Ar-doped (10-12)[1-210] symmetric tilt GB in hcp Ru, solute swapped for a Ru atom 1.9 Å from the plane of the boundary, one per 0.69 nm² of boundary area by DFT (r2SCAN) (remark: this method missed its lab check) → dopant or impurity segregation energy, bulk Ru substitutional site as zero (negative if trapped) -0.85 eV